Q: What does rev-vdW-DF2//r²SCAN+rVV10 give for bis(acetylacetonato)dioxomolybdenum adsorbed on a full inhibitor layer of acetic acid (bound by AcOH → C2H3O* + O* + ½ H2; 3.9 per nm²) on bare Mo(110) (1.54 nm² cell) (remark: not checked against measurements)?
A: The energy change on adsorption of the intact molecule (negative if bound) is -2.30 eV.

Task: estimate the r²SCAN + Boltzmann transport with a constant mean free path result for InNa$_{2}$ (C222$_{1}$) (r²SCAN geometry, a < c < b setting) (remark: this method missed its lab check; its Fermi surface is small, so slight doping could change this greatly).
Answer: apparent carrier concentration from the magnitude of the mean Hall coefficient at 295 K 0.0288 ×10²² cm⁻³ and Hall-effect mobility at 295 K per nm of carrier mean free path 7.06 cm² V⁻¹ s⁻¹

Task: estimate the PBE0-D3(BJ) result for the gas-phase reaction SiMe3Cl + H2O → SiMe2Cl(OH) + CH4.
Answer: modulus of the imaginary harmonic frequency of the transition structure 1100 cm-1, d(O-H) of the breaking bond in the transition state 1.297 Å, d(Si-C) of the breaking bond in the transition state 2.190 Å, C···H separation in the TS structure for the nascent bond 1.301 Å and Si···O separation in the TS structure for the nascent bond 1.897 Å

Q: What does PBE0-D3(BJ) give for the gas-phase reaction Ta(SiH3)Cl4 → Ta(SiH3)Cl3 + Cl?
A: The bond dissociation energy at 298 K (as an enthalpy) is 376.3 kJ mol⁻¹ and the reaction entropy ΔS$_{r}$ (298 K, 1 bar) is 140 J/(mol K).